DFT results

Q: What does r2SCAN+rVV10 with HSE06 band edges give for Al(001)/KCl(001)?
A: The n-type SBH is 2.97 eV.